At the r2SCAN meta-GGA level, a sheet of NbWSe4 in Cm (1 layer) shows a DOS within ~0.2 eV of EF of 0.522 states/eV per atom.

According to r²SCAN+rVV10, an ultrathin sheet of ZrMo3Se3Te5 in Pm (2 layers) has a DOS within ~0.2 eV of EF of 0.399 states/eV per atom.

According to DFT-LDA, the (001) surface plane of GdSb (gadolinium antimonide) in Fm-3m (15.3 Å film) (remark: doubtful) has a DOS within ~0.2 eV of EF of 0.175 states/eV per atom and a spin polarisation in the vicinity of the Fermi level of -6.25 %.

According to DFT (PBEsol), a (001) thin film of Co (cobalt) (about 10 Å thick, with Pt for the outermost Co) (remark: doubtful) has a DOS within ~0.2 eV of EF of 1.196 states/eV per atom, a spin polarisation in the vicinity of the Fermi level of -61.37 % and a highest spin magnetic moment among all atomic sites of 1.794 μB.